First-principles data

| Crystal | Symmetry | System | Method | Remark | Surface formation energy [J m⁻²] |
|---|---|---|---|---|---|
| Mg2CdZnSe4 | Cm | (010)-oriented surface, 6.3 Å film | HSE06 hybrid DFT | - | 0.39 |
| L12 Pt3In | Pm-3m | (111) surface, 6.9 Å film | TM | doubtful: it includes the strain energy of another functional's geometry | 1.80 |
| PuSb | Fm-3m | (001) surface, 15.4 Å film | r2SCAN meta-GGA | - | 0.52 |
| KAlTi2O6 | C2/c | (010)-oriented surface, 11.4 Å film | MACE-MPA-0 (machine-learned potential) | - | 1.03 |
| HfPdGa2 | Pnma | (100)-oriented surface, 16.3 Å film | r2SCAN meta-GGA | - | 1.87 |
| platinum monoboride (PtB) | I4/mmm | (100)-oriented surface, 9.5 Å film | r²SCAN+D3(BJ)-ATM+SOC | - | 2.33 |
| La4Te3S | R-3m | (11-20)-oriented surface, 6.5 Å film | r2SCAN meta-GGA | - | 0.78 |
| MnFeS3 | P21/m | (110) surface, 11.2 Å film | DFT (PBEsol) | doubtful | 1.37 |